Computed values

Crystal  Symmetry  System  Theory  Remark  Result
ε-Ag<sub>3</sub>Sn  Pmmn  (100) surface, 9.8 Å film  PBE+D3  -  density of states within about 0.2 eV of the Fermi level 0.255 states/eV per atom
AgCd  -  (11-20)-cut slab, about 8 Å thick  PBE  doubtful  density of states within about 0.2 eV of the Fermi level 0.430 states/eV per atom
FeB-type YNi  -  (010) surface, 8.1 Å film  revPBE  -  density of states within about 0.2 eV of the Fermi level 0.745 states/eV per atom
CoAuSi<sub>2</sub>  Pmc2<sub>1</sub>  (010) surface, 6.0 Å film  PBE  -  density of states within about 0.2 eV of the Fermi level 0.733 states/eV per atom
bcc Cr  -  -  PBE  doubtful  density of states within about 0.2 eV of the Fermi level 0.709 states/eV per atom; mean Fermi velocity 5.165 10⁵ m/s
LiAuSn<sub>2</sub>  P-3m1  (10-10) surface, 15.0 Å film  PBEsol  -  density of states within about 0.2 eV of the Fermi level 0.443 states/eV per atom
Heusler LiPd2Ga  Fm-3m  (110) surface, 4.2 Å film  PBEsol  -  density of states within about 0.2 eV of the Fermi level 0.367 states/eV per atom
Ge<sub>2</sub>SiC  R3m  (11-20) surface, 5.3 Å film  PBEsol  -  density of states within about 0.2 eV of the Fermi level 0.388 states/eV per atom
PtTe<sub>2</sub>  P-3m1  (11-20) surface, 4.1 Å film  PBE  -  density of states within about 0.2 eV of the Fermi level 0.633 states/eV per atom
rhombohedral Bi  -  (11-20) surface, 9.2 Å film  WC  doubtful  density of states within about 0.2 eV of the Fermi level 0.253 states/eV per atom
W<sub>2</sub>MoSi<sub>6</sub>  I4/mmm  -  r2SCAN  -  density of states within about 0.2 eV of the Fermi level 0.073 states/eV per atom
NbP  P-6m2  (11-20) surface, 9.9 Å film  r2SCAN  -  density of states within about 0.2 eV of the Fermi level 0.501 states/eV per atom
CsCl-type TiFe  -  -  PBEsol  -  density of states within about 0.2 eV of the Fermi level 0.311 states/eV per atom; mean Fermi velocity 4.054 10⁵ m/s
BaCu<sub>2</sub>As<sub>2</sub>  I4/mmm  -  r2SCAN  -  density of states within about 0.2 eV of the Fermi level 0.458 states/eV per atom
MnFeNi  I4mm  (110) surface, 8.6 Å film  r²SCAN+rVV10  -  density of states within about 0.2 eV of the Fermi level 0.676 states/eV per atom; spin polarisation near the Fermi level -44.94 %; largest spin moment on one atom 4.003 μB
Pt2Mo-type VNi<sub>2</sub>  Immm  -  PBE  -  density of states within about 0.2 eV of the Fermi level 0.848 states/eV per atom; mean Fermi velocity 3.510 10⁵ m/s